Calculated properties

| Compound | Functional | Remark | 200 °C forward rate constant, log10(k/s⁻¹) | 300 °C forward rate constant, log10(k/s⁻¹) | 400 °C forward rate constant, log10(k/s⁻¹) | 300 °C reverse rate constant per site at unit coverages, log10(k/s⁻¹) |
|---|---|---|---|---|---|---|
| WOCl3* → WCl3* + O* on W(110) | harmonic transition-state theory on RPBE//rev-vdW-DF2 | the saddle has no imaginary mode on a rigid slab; further bonds break past the saddle | 2.9 | 4.6 | 5.9 | 1.5 |